Calculated properties

Compound, Space group, Case, Functional, Remark, Result
polar Pca2₁ ZrO2 containing Nd on 6.25% of cation sites together with compensating O-site vacancies on 1.56% of O sites, -, "biaxially strained (+2%) (001) film, single Zr30Nd2O63 SQS, coherent polarization reversal through the tetragonal structure", r2SCAN, not checked against measurements; the tetragonal structure is distorted, "energy of the reversed state relative to the start, with the dopants left in place 24.7 meV per formula unit; spontaneous polarization (half the charge switched along c) 35.8 μC/cm²"
HfSiO4, I41/amd, "B on Si's site next to a vacancy of O, charge +1, atom: Hf with 7 O at 1.99 to 2.26 Å, 2.3 Å from the defect", r2SCAN, -, Bader charge of Hf (ground state) 2.69 e; change in the Bader charge of Hf (from the perfect crystal) -0.05 e
wurtzite-structure GaN containing 16.7 at.% magnesium and 16.7 at.% silicon relative to total cations, -, "(0001)-oriented film at 0% biaxial strain, single Ga32Mg8Si8N48 special quasirandom structure, lowest unconstrained polarization-switching path found for 48 formula units", LDA, not checked against measurements, switching barrier 99.9 meV per formula unit
all-amorphous HfO2-on-InGaZn4O7 stack, -, "O atom (bonded to 1 Ga at 1.85 Å, 2 Zn at 1.91 to 2.08 Å and 1 In at 2.40 Å; 2.4 Å from the defect's centre; 3.5 Å into the amorphous InGaZn4O7 from the interface) at an O vacancy (charge +2; 2.7 Å into the amorphous InGaZn4O7 from the interface) in a stack", HSE06 ΔSCF, atoms' shifts narrowly missed their lab check; one small model of the interface; includes a wider rearrangement of the stack, core-level O 1s binding-energy shift (relative to the same atom without the defect) 0.31 eV
amorphous Ga-Zn oxide (Ga:Zn = 5:1), -, "Ga atom (neighbours O at 1.79, 1.82, 1.89 and 1.90 Å; nearest metal Ga at 2.89 Å; 4.61 Å from the defect) at an O vacancy with two H 2.3 and 2.4 Å away (charge +1; as H2; the missing O was bonded to 3 Ga; the metals nearest to the vacant site are Ga at 1.7 Å, Ga at 2.6 Å, Ga at 2.8 Å, Ga at 2.9 Å and Ga at 3.4 Å)", r2SCAN, a learned potential made the glass; this form is never the stable one in HSE06, net s spin on the atom (in its PAW sphere) 0.001 electrons; net p spin on the atom (in its PAW sphere) 0.001 electrons; net d spin on the atom (in its PAW sphere) 0.000 electrons
amorphous Ga-Zn-O with Ga:Zn = 1:2, -, "O atom (neighbours Ga at 1.88 Å (which has 4 O), Ga at 1.88 Å (4 O), Zn at 1.95 Å (4 O)), quenched sample no. 5, free of defects", r2SCAN ΔSCF, not checked against measurements; a learned potential made the glass, core-level O 1s binding-energy shift (relative to its element's mean in the defect-free film) 0.15 eV
clean hexagonal La2O3(0001), -, "surface O atom (bonded to 3 La, and to Mo of the adsorbate; 0.3 Å above the adsorbate-free surface's top heavy atom) beside intact adsorbed MoO2Cl2, areal coverage of 0.83 per square nanometer", r2SCAN on r2SCAN+rVV10 geometries, "a little less sure, as it converged slowly", "Bader charge of O (with the core hole, counting its charge) -0.79 e"
elemental silicon, P6_3/mmc, "hexagonal-diamond structure, in tension along [2-1-10], other stresses relaxed", RPBE, the same calculation in r2SCAN missed its lab check, ideal tensile strength (first peak of the true stress) 19.3 GPa
amorphous In-Ga-Zn oxide (In:Ga:Zn = 3:1:1), -, "In atom (bonded to 6 O; 3.54 Å from the defect) (the lower in coupling of 2 such) at an O vacancy with one H 2.1 Å away (charge -1; as H on metal; the missing O was bonded to 1 In and 3 Zn; the metals nearest to the vacant site are Zn at 1.6 Å, Zn at 1.9 Å, In at 2.0 Å, Zn at 2.7 Å and Zn at 3.3 Å)", HSE06 on r2SCAN geometries, "such values missed their lab check, which had only other elements; a learned potential made the glass; it may ionize in a larger cell; metals trap two of the electrons, and in HSE06 such forms are almost never as stable as charge +1", quadrupole coupling C_Q of ¹¹⁵In 166 MHz
gaseous CaH2, -, name: calcium dihydride, binary-encounter-Bethe (BEB) theory on Hartree-Fock orbitals with an ωB97M-V threshold, this method missed its lab check, peak total electron-impact ionization cross section 6.01 Å²
the reaction Ir(MeCp)(cod)(g) + 9/2 CH3CH(CH3)OH(g) → Ir(s) + 9/2 CH3C(CH2)OH(g) + 7 C2H4(g), -, "cod: 1,5-cyclooctadiene", rev-vdW-DF2, "this method missed its lab check, putting depositions too far uphill", electronic reaction energy 7.15 eV; reaction free energy with each gas at 1 bar (200 °C) 1.37 eV; reaction free energy with each gas at 1 bar (300 °C) 0.30 eV; reaction free energy with each gas at 1 bar (400 °C) -0.76 eV
Al(CH3CH(CH2)CH3)Cl2 on the Al-terminated Ni2Al3(10-11) surface, -, -, RPBE//rev-vdW-DF2, the same calculation in rev-vdW-DF2 missed its lab check on binding energies, harmonic free energy of adsorption at 10 Pa (200 °C) -0.07 eV; harmonic free energy of adsorption at 10 Pa (300 °C) 0.21 eV; harmonic free energy of adsorption at 10 Pa (400 °C) 0.49 eV
wurtzite gallium mononitride, P6_3mc, "Li interstitial, charge +1, C3v symmetry, local vibrational mode: the highest of 2, 2-fold degenerate, in a phonon gap", r2SCAN, -, "share of the mode's kinetic energy (on a nearby N, the 3rd highest in share of 3 such) 0.03"
Zn at the coincidence interface of Rh(111) with N-terminated TiN(111), -, "one solute atom per 1.00 nm², matched at 16:13 surface cells, rotated by 13.9°, TiN strained by -0.4% and -0.4%", r2SCAN, "this method missed its lab check; an idealized interface, with no sites tried inside the TiN; the host has moments that may be an artifact", Rice-Wang change in the work of separation per solute atom (negative if embrittling) (solute on the Rh fracture surface) -0.21 eV; change in the work of separation per area (solute on the Rh fracture surface) -0.03 J/m²
amorphous InGaZnO4 cooled from the melt at 3 K/ps, -, "O atom (neighbours Ga at 1.80 Å (which has 2 O), Ga at 1.87 Å (4 O), In at 2.24 Å (6 O); 2.74 Å from the defect) at an O vacancy holding one H (charge 0; as H on metal; the missing O was bonded to 2 In and 1 Ga; nearest metals Ga at 1.7 Å, In at 2.0 Å, In at 2.4 Å, Ga at 3.3 Å and Zn at 3.4 Å)", LAK on r2SCAN geometries, a learned potential made the glass; it may ionize in a larger cell; this form is never the stable one in HSE06, net s spin on the atom (in its PAW sphere) 0.002 electrons; net p spin on the atom (in its PAW sphere) 0.059 electrons
Si–O bond hydrolysis of Si(OH)3-OH in water, -, "no explicit water beyond the model, etchant concentration 1 mol·L⁻¹, associative mechanism", ωB97M-V/SMD//B3LYP-D4, this method missed its lab check, electronic energy of the reactant complex relative to the separated reactants -18.5 kJ/mol; electronic energy of the first transition state relative to the separated reactants (Si-O forms) 63.5 kJ/mol; electronic energy of the intermediate relative to the separated reactants (adduct) 60.1 kJ/mol; electronic energy of the second transition state relative to the separated reactants (Si-O breaks and H transfer) 107.5 kJ/mol; electronic energy of the product complex relative to the separated reactants -18.5 kJ/mol